When BaPtGaSnGe [Aem2] is calculated with HSE06, the density of states N(E) averaged over approximately EF ± 0.4 eV is 0.288 states/eV per atom.